Within GGA-PBEsol, CaHfZrN3 [P3m1] is found to have a formation energy of -1.78 eV atom⁻¹.

Within r2SCAN+rVV10, SiTe3Tl2 [P21/c, No. 14] is found to have a formation energy of -0.26 eV atom⁻¹.

Within r²SCAN, PbThTe3 [Fddd] is found to have a calculated bandgap of 2.05 eV.

Ag3PS4 [I-42m, No. 121] was studied in r²SCAN, where its formation energy equals -0.25 eV atom⁻¹.

SSeSi [C2/m, No. 12] was studied in r²SCAN, where its cell volume per atom equals 28.7 Å^3/atom.

KCdBr3 [R-3] was studied in HSE (remark: with a line 79% as strong at 72 cm⁻¹), where its HSE06 main Raman peak position in the region above 50 cm⁻¹ equals 143 cm^-1.

Within HSEsol, Al3As3BeSe [Pmn21, No. 31] is found to have a high-frequency relative permittivity of 7.67, a frequency of the softest optical mode at the Brillouin-zone center of 77 cm^-1 and a maximum phonon frequency ω_max at Γ (with NAC) of 543 cm^-1.

ordered ZnGeAs1.5P0.5 [C2, No. 5] was studied in r²SCAN, where its κ_L along a at 300 K (BTE, r2SCAN) equals 18.63 W/m·K, its κ_lat,b (300 K, BTE, r2SCAN) equals 19.68 W/m·K, its lattice contribution to the c-axis thermal conductivity at 300 K from Boltzmann transport theory at the r2SCAN level equals 18.93 W/m·K, its mean free path above which phonons carry half of the heat at 300 K (Boltzmann transport, r²SCAN) equals 229.6 nm, its mean κ_lat at 300 K with no phonon–isotope scattering (r2SCAN phonon BTE) equals 19.93 W/m·K and its r2SCAN BTE 4ph share of heat-carrying phonon scattering at T = 300 K equals 7.5 %.